compound, case, functional, remark, r_min(Mg–Cu) measured from the solute [Å], QTAIM charge of the Mg solute [e], Voronoi volume of the Mg solute [Å3]
Mg at the Cu(001)/TiN(001) coincidence interface, "lowest-energy site, one solute atom per 0.83 nm², 13:9 surface unit cell match, twist angle 33.7°, TiN strain 1.5% and 1.5%", r²SCAN, "an idealized interface, with no sites tried inside the TiN", 2.56, 1.60, 14.3